- Rb$_2$K$_2$AgAuP$_2$ (C2), 1 + 1 superlattice: PBEsol formation energy -0.39 eV per atom